Simulation summary

Within DFT-r2SCAN, TaNb14Pt [Cmmm] is found to have an average Bader volume of Ta of 18.3 Å3, an average Bader volume of Nb of 17.3 Å3 and an average Bader volume of Pt of 23.2 Å3.